DFT results

At the DFT-PBE level, 24R-CSi (under uniaxial strain of +2.4% in the [1-100] direction, other dimensions fixed) shows an average nearest-neighbor distance of 1.904 Å, a smallest first-neighbour distance of silicon of 1.902 Å and a distance from silicon to the furthest atom in its first coordination sphere of 1.927 Å.
According to DFT-PBE, Fe2Co2PtAu3 in P4mm (on the lattice of Fe2Co2PtNi3) has an average nearest-neighbor distance of 2.441 Å and an Au-site bond length averaged over the 12 nearest neighbours of 2.625 Å.
At the DFT-r2SCAN level, orthorhombic AuLa in Cmcm (strained +4.5% in shear between [100] and [001]) shows an average nearest-neighbor distance of 3.105 Å, a smallest first-neighbour distance of gold of 3.105 Å and a distance from gold to the furthest atom in its first coordination sphere of 3.246 Å.
According to PBE+D3(BJ), trigonal Al2Te3 in P-3m1 (under uniaxial strain of +2.4% in the [11-20] direction, other dimensions fixed) has an average nearest-neighbor distance of 2.741 Å, a smallest first-neighbour distance of aluminum of 2.691 Å and a distance from aluminum to the furthest atom in its first coordination sphere of 2.989 Å.
According to DFT-PBEsol, monoclinic La2O6SrZr in P2_1/c (with the lattice vectors of BaLa2ZrO6) has an average nearest-neighbor distance of 2.231 Å and a Sr-site bond length averaged over the 4 nearest neighbours of 2.432 Å.
At the DFT (LDA) level, hexagonal AgAuBa2Bi2 in P-6m2 (under uniaxial strain of -3% in the [0001] direction, other dimensions fixed) shows an average nearest-neighbor distance of 3.050 Å, a smallest first-neighbour distance of silver of 2.802 Å and a distance from silver to the furthest atom in its first coordination sphere of 2.802 Å.
At the DFT-PBE level, a sheet of HfNbSe6Zr (ε_biax = +0.75% in plane) shows an average nearest-neighbor distance of 2.651 Å, a thickness d from the bottommost to the topmost atom of 3.211 Å, a smallest first-neighbour distance of zirconium of 2.704 Å and a distance from zirconium to the furthest atom in its first coordination sphere of 2.704 Å.
According to DFT (LDA), NbAs in I41md (on the lattice of NbP) has an average nearest-neighbor distance of 2.509 Å and an As-site bond length averaged over the 6 nearest neighbours of 2.510 Å.
At the DFT-PBE level, NbCr2CN2 in P3m1 (on the lattice of NbW2CN2) (remark: doubtful) shows an average nearest-neighbor distance of 2.174 Å and a Cr-site bond length averaged over the 6 nearest neighbours of 2.153 Å.
According to DFT-PBEsol, CuAu-ordered GaInP2 (under uniaxial strain of +1.5% in the [110] direction, other dimensions fixed) has an average nearest-neighbor distance of 2.429 Å, a smallest first-neighbour distance of indium of 2.533 Å and a distance from indium to the furthest atom in its first coordination sphere of 2.533 Å.
According to DFT-PBEsol, orthorhombic PdSi2Zr in Pmn2_1 (with the lattice vectors of ZrNiSi2) has an average nearest-neighbor distance of 2.482 Å and a Pd-site bond length averaged over the 7 nearest neighbours of 2.496 Å.
According to DFT-r2SCAN, orthorhombic AgCu5Sn2 in Pmm2 (+1.6% (001) biaxial strain, out-of-plane dimension fixed) has an average nearest-neighbor distance of 2.662 Å.
At the DFT-PBEsol level, Li6CdIn5 in P3m1 (-2.4% biaxial strain in the (0001) plane, other dimensions held) shows an average nearest-neighbor distance of 2.829 Å, a smallest first-neighbour distance of cadmium of 2.807 Å and a distance from cadmium to the furthest atom in its first coordination sphere of 2.865 Å.
According to DFT-PBEsol, rhombohedral As2B4GaN3 in R3m (with the lattice vectors of GaB4N3P2) has an average nearest-neighbor distance of 1.650 Å and an average distance from the As site to its first coordination shell of 1.926 Å.
At the DFT-PBE level, tetragonal O6TeW in P4mm shows an average nearest-neighbor distance of 1.874 Å.
According to DFT-PBEsol, AuSn4 in Ccce (on the lattice of IrSn4) has an average nearest-neighbor distance of 2.782 Å and an Au-site bond length averaged over the 8 nearest neighbours of 2.808 Å.
At the DFT-PBEsol level, hexagonal NV in P6_3/mmc (with the lattice vectors of MoN) shows an average nearest-neighbor distance of 2.160 Å and a V-site bond length averaged over the 6 nearest neighbours of 2.160 Å.
According to DFT-PBEsol, orthorhombic HfO8SnZr2 in Amm2 (strained +4.5% in shear between [001] and [100]) has an average nearest-neighbor distance of 2.045 Å, a smallest first-neighbour distance of tin of 2.051 Å and a distance from tin to the furthest atom in its first coordination sphere of 2.071 Å.
According to DFT-PBEsol, Al2B2N3As in P3m1 (on the lattice of Al2B2N3P) has an average nearest-neighbor distance of 1.695 Å and an As-site bond length averaged over the 3 nearest neighbours of 1.959 Å.
According to DFT-PBEsol, trigonal As3Ga6NP2 in P3m1 (with the lattice vectors of Al6NP2As3) has an average nearest-neighbor distance of 2.289 Å and an average distance from the Ga site to its first coordination shell of 2.340 Å.
According to DFT-r2SCAN, MoPt in P-3m1 (on the lattice of MoRu) has an average nearest-neighbor distance of 2.696 Å and a Pt-site bond length averaged over the 12 nearest neighbours of 2.744 Å.
At the DFT-PBEsol level, orthorhombic CoMnNiPt in Imma (-3% (001) biaxial strain, out-of-plane dimension fixed) shows an average nearest-neighbor distance of 2.519 Å, a smallest first-neighbour distance of platinum of 2.519 Å and a distance from platinum to the furthest atom in its first coordination sphere of 2.565 Å.
At the DFT-PBEsol level, a sheet of HfS4Zr (ε_biax = +1% in plane) shows an average nearest-neighbor distance of 2.543 Å, a thickness d from the bottommost to the topmost atom of 2.873 Å, a smallest first-neighbour distance of sulfur of 2.537 Å and a distance from sulfur to the furthest atom in its first coordination sphere of 2.558 Å.
According to PBE+D3(BJ), monoclinic HfS8Ta2Zr in P2/m (under uniaxial strain of -3% in the [010] direction, other dimensions fixed) has an average nearest-neighbor distance of 2.473 Å, a smallest first-neighbour distance of sulfur of 2.462 Å and a distance from sulfur to the furthest atom in its first coordination sphere of 2.548 Å.
At the DFT-PBE level, a sheet of MoS2Te2W (ε_biax = +1% in plane) shows an average nearest-neighbor distance of 2.539 Å, a thickness d from the bottommost to the topmost atom of 3.812 Å, a smallest first-neighbour distance of tungsten of 2.394 Å and a distance from tungsten to the furthest atom in its first coordination sphere of 2.846 Å.
At the DFT-PBE level, a sheet of S2W shows an average nearest-neighbor distance of 2.420 Å, a thickness d from the bottommost to the topmost atom of 3.145 Å, a lattice constant a of 3.186 Å and a S-site bond length averaged over the 3 nearest neighbours of 2.420 Å.
At the DFT-PBE level, a sheet of FeSe (uniaxial strain ε_xx = -1%, x ∥ shortest lattice vector) (remark: doubtful) shows an average nearest-neighbor distance of 2.307 Å, a thickness d from the bottommost to the topmost atom of 2.806 Å, a smallest first-neighbour distance of selenium of 2.307 Å, a distance from selenium to the furthest atom in its first coordination sphere of 2.315 Å and an in-plane lateral strain of 0.414 %.
According to DFT-PBE, a sheet of CaCl4Zn (ε_biax = +0.75% in plane) has an average nearest-neighbor distance of 2.550 Å, a thickness d from the bottommost to the topmost atom of 2.805 Å, a smallest first-neighbour distance of chlorine of 2.477 Å and a distance from chlorine to the furthest atom in its first coordination sphere of 2.756 Å.
At the DFT-PBEsol level, a sheet of PSi shows an average nearest-neighbor distance of 2.264 Å, a thickness d from the bottommost to the topmost atom of 4.745 Å, a lattice constant a of 3.500 Å, a unit cell dimension b of 20.31 Å and a Si-site bond length averaged over the 4 nearest neighbours of 2.288 Å.
According to DFT (LDA), monoclinic AlGaSb2 in Cm (+2.4% (001) biaxial strain, out-of-plane dimension fixed) has an average nearest-neighbor distance of 2.666 Å, a smallest first-neighbour distance of antimony of 2.650 Å and a distance from antimony to the furthest atom in its first coordination sphere of 2.710 Å.
According to DFT-r2SCAN, antiperovskite Ca3OPb in Pm-3m (under uniaxial strain of +2% in the [110] direction, other dimensions fixed) has an average nearest-neighbor distance of 2.633 Å, a smallest first-neighbour distance of oxygen of 2.423 Å and a distance from oxygen to the furthest atom in its first coordination sphere of 2.447 Å.
At the r2SCAN+D3(BJ) level, rhombohedral B2GaN3 in R32 (with the lattice vectors of AlB2N3) shows an average nearest-neighbor distance of 1.525 Å and a Ga-site bond length averaged over the 3 nearest neighbours of 1.735 Å.